Calculated properties

When orthorhombic KTh2N3 (Immm) is calculated with PBEsol, of the electrons alone, at long wavelengths, the real part of the refractive index is 2.763 and the birefringence is 0.243.
We ran r2SCAN, of the electrons alone, at long wavelengths on monoclinic CaZrSi2O7 (C2) and found that its real part of the refractive index is 1.781 and its birefringence is 0.047. When it is measured, the refractive index is 1.736 (gittinsite, at 589 nm).